Computed values

At the DFT-PBEsol level, the neutral point defect Vac(Nb) in Ti2NbGe2 (P4/mbm) (40-atom cell, from the pure elements) shows a formation energy E_f of 3.10 eV.
According to hybrid DFT (HSE06), the neutral point defect Vac(Te) (site 4 of 5) in Zn8SeTe7 (Cm) (32-atom cell, from the pure elements) (remark: doubtful: it includes the strain energy of another functional's geometry) has a formation energy E_f of 3.23 eV.